First-principles data

* Ba4F10Sr in I4/m, p-type transport: r²SCAN+SOC (remark: The holes are so heavy that they may hop rather than move in bands, which the calculation assumes) Seebeck coefficient at 600 K and a carrier concentration of 1e+18 cm⁻³ 889 uV/K, Seebeck coefficient at 600 K and a carrier concentration of 1e+19 cm⁻³ 691 uV/K, Seebeck coefficient at 600 K and a carrier concentration of 1e+20 cm⁻³ 492 uV/K, Seebeck coefficient at 600 K and a carrier concentration of 1e+21 cm⁻³ 294 uV/K
* CuAu-I AlAs2Ga, n-type carriers: HSE06+SOC Seebeck coefficient at 600 K and a carrier concentration of 1e+18 cm⁻³ -468 uV/K, Seebeck coefficient at 600 K and a carrier concentration of 1e+19 cm⁻³ -280 uV/K, Seebeck coefficient at 600 K and a carrier concentration of 1e+20 cm⁻³ -145 uV/K, Seebeck coefficient at 600 K and a carrier concentration of 1e+21 cm⁻³ -73 uV/K
* Mg2SSe in I-42d, p-type transport: r²SCAN+SOC Seebeck coefficient at 600 K and a carrier concentration of 1e+18 cm⁻³ 758 uV/K, Seebeck coefficient at 600 K and a carrier concentration of 1e+19 cm⁻³ 560 uV/K, Seebeck coefficient at 600 K and a carrier concentration of 1e+20 cm⁻³ 364 uV/K, Seebeck coefficient at 600 K and a carrier concentration of 1e+21 cm⁻³ 180 uV/K
* As2CaMg2 in P-3m1, p-type transport: HSE06+SOC Seebeck coefficient at 600 K and a carrier concentration of 1e+18 cm⁻³ 524 uV/K, Seebeck coefficient at 600 K and a carrier concentration of 1e+19 cm⁻³ 330 uV/K, Seebeck coefficient at 600 K and a carrier concentration of 1e+20 cm⁻³ 167 uV/K, Seebeck coefficient at 600 K and a carrier concentration of 1e+21 cm⁻³ 75 uV/K